DFT-PBEsol run on NiV₂ (space group Fmmm, No. 69) finished: mean density of states in a window of roughly ±0.2 eV centred on E_F = 0.988 states/eV per atom, Fermi velocity averaged over the Fermi surface = 3.357 10⁵ m/s, Voigt–Reuss–Hill shear modulus = 73.15 GPa, E_VRH = 197.1 GPa, ν_VRH = 0.347, v_L (polycrystal) = 6.479 km s⁻¹
M08-SO run on O₆SnTi₂ (space group P-31m, No. 162) finished: calculated min. direct gap = 7.320 eV
DFT (r2SCAN) run on Cu₃Mg₂Zn₃ (space group Amm2, No. 38) finished: electron-phonon coupling strength λ = 0.234, mean free path of electrons at room temperature = 20.12 nm
hybrid DFT (HSE06) run on Pt₂ScSrZn (space group I-4m2, No. 119) finished: min. optical phonon freq. at Γ (imag. as negative) = 86.01 cm⁻¹
DFT (r2SCAN) run on AuCTaTi (space group R3m, No. 160) finished: mean density of states in a window of roughly ±0.2 eV centred on E_F = 0.310 states/eV per atom, Fermi velocity averaged over the Fermi surface = 3.025 10⁵ m/s, polarization-averaged intraband plasma energy = 2.424 eV, basal-plane Drude plasma energy ħω_p = 2.730 eV, unscreened plasma frequency along c = 1.649 eV, directionally averaged resistivity–mean free path product = 31.29 10⁻¹⁶ Ω m²
DFT (r2SCAN) run on Mg2Zn3O5 (space group I-4m2), at 3 GPa finished: relative volume variation = -2.016 %
r²SCAN+rVV10 run on CdCo2P2 (space group I4/mmm) finished: volume = 13.1 A^3/atom
DFT (r2SCAN) run on LaMgPdSi₂ (space group I-4m2, No. 119) finished: lattice parameter a = 4.222 Å, lattice parameter c = 10.84 Å, ρ_calc = 5.598 g/cm³, average distance from each atom to its closest neighbor = 2.635 Å
DFT-PBEsol run on Al₃IrTi (space group P3m1, No. 156) finished: B_0 = 137 GPa
MACE-MPA-0 (machine-learned potential) run on C₃Si₂Ta (space group P3m1, No. 156), +2% axial strain in the [0001] direction finished: volume = 11.9 A^3/atom
MS-PBEl run on Na2AcYS4 (space group P2/m) (remark: doubtful) finished: m_e* = 0.62 m_0
DFT (r2SCAN) run on Cu₄Ni₂Sb₃Sn₃ (space group R32, No. 155) finished: mean density of states in a window of roughly ±0.4 eV centred on E_F = 0.384 states/eV per atom, maximum zone-centre vibrational frequency of the computational cell = 241.4 cm⁻¹, ΔE_mix vs. P-6m2 Ni₂SnSb and P-6m2 Cu₂SnSb = 1.934 meV atom⁻¹